Within r²SCAN, O-site P (P_O) in delafossite YCuO2 (space group R-3m) (1 in 26) is found to have a substitution energy of 6.1 eV.

Within r²SCAN, Zr substituting for Ta in TaMnGe (space group P-62m) (1 in 9) is found to have a density of states within about 0.4 eV of the Fermi level of 0.647 states/eV per atom, a spin polarisation near the Fermi level of -22.39 %, a net spin moment of the cell of 24.98 μB and a largest spin moment on one atom of 3.131 μB.

Within PBEsol, orthorhombic PbSi3C2Ge2 (space group Fmm2) is found to have a volume of 17 Å³ per atom.

Within r2SCAN-L, a neutral missing Mg atom (v_Mg) (site 2 of 5) in monoclinic Mg13Co (space group C2/m) (28-atom cell, Mg-rich) (remark: doubtful: it includes the strain energy of another functional's geometry) is found to have a formation energy of 1.0 eV.